First-principles data

| Formula | Symmetry | Theory | Absorption of a small sphere in water (400 to 700 nm) [μm²/μm³] | Absorption of a small sphere in water (700 to 1350 nm) [μm²/μm³] |
|---|---|---|---|---|
| LaAu2GaAl4 | P4/nmm | r2SCAN | 13 | 7.5 |
| ScZn₂Al | Ama2, orthorhombic | r2SCAN | 16 | 4.7 |
| LaCu₆Al₅ | Fddd, orthorhombic | r2SCAN | 12 | 3.8 |
| pentlandite-type Co₈PdS₈ | - | r2SCAN | 19 | 5.0 |
| BaHfSb₂ | R3̄m, rhombohedral | r2SCAN+rVV10 | 15 | 5.7 |
| Ti₅Co₄Ag | P4/mmm, tetragonal | r2SCAN | 9.6 | 6.5 |
| La₂AlSb₄ | P4̄m2, tetragonal | r2SCAN+rVV10 | 11 | 7.9 |
| Ta5B2P | I4/mcm | r2SCAN | 13 | 4.6 |
| 9R Na | - | r2SCAN | 193 | 1.1 |
| AgSn₂GeSe₄ | P2/m, monoclinic | r2SCAN | 11 | 3.5 |
| CaPdZnGe₂ | I4̄m2, tetragonal | r2SCAN | 14 | 10 |
| Ti4NbN2 | R-3m | r2SCAN | 14 | 5.4 |
| MgGa₂Sn₂ | P4/mbm, tetragonal | r2SCAN | 4.7 | 1.5 |
| Ni₅RuAl₆ | Cmmm, orthorhombic | r2SCAN | 22 | 7.8 |
| IrZn | P6̄m2, hexagonal | r2SCAN | 14 | 7.0 |
| Zr₂IrIn | P4/mmm, tetragonal | r2SCAN | 12 | 4.2 |
| La3Pd2B2N3 | I4/mmm | r2SCAN | 18 | 17 |
| Sr₆IrPd | C2/m, monoclinic | r2SCAN+rVV10 | 41 | 8.8 |
| Ba₂Al₂Sn₅ | P4/mmm, tetragonal | r2SCAN | 15 | 3.2 |
| SrAu₅Zn₂ | Immm, orthorhombic | r2SCAN | 27 | 3.1 |
| Mg₂CuSn | P2₁/m, monoclinic | r2SCAN | 11 | 4.3 |
| HfTi₅N₄ | C2/m, monoclinic | r2SCAN | 18 | 4.9 |
| Cu₂GaSe₃ | Imm2, orthorhombic | r2SCAN | 6.0 | 22 |
| Ti₂RhAl | I4/mmm, tetragonal | r2SCAN | 14 | 4.3 |
| Mg₃HfZr₃ | P6₃/m, hexagonal | r2SCAN | 13 | 4.7 |
| Ca₂RhZn | P2₁/m, monoclinic | r2SCAN | 22 | 6.7 |
| TaW | Pm3̄m, cubic | r2SCAN | 14 | 4.6 |
| Zr₃Mn₂Ag | P4/mmm, tetragonal | r2SCAN | 19 | 5.6 |
| La₅ScAg₆ | Immm, orthorhombic | r2SCAN | 26 | 7.2 |
| Ba₅Mg₄Zn₄ | I4/m, tetragonal | r2SCAN | 23 | 5.6 |
| LaZrNbN₃ | P2₁/m, monoclinic | r2SCAN | 13 | 7.9 |
| SrSb | P6̄2m, hexagonal | r2SCAN+rVV10 | 9.1 | 0.49 |